First-principles data

As measured, undoped SrSnO3 (perovskite, Pnma) has an optical gap of 4.06 eV. With r2SCAN meta-GGA, we obtain for a neutral Sr vacancy in SrSnO3 (P21/m) (30-atom cell) a computed max. energy gap near EF of 2.150 eV and a computed energy gap between occupied and unoccupied states of 0.116 eV.

With r2SCAN meta-GGA, we obtain for PdAu2Cu2Zn2 (C2/m) an average volume per atom of 14.4 Å³ per atom.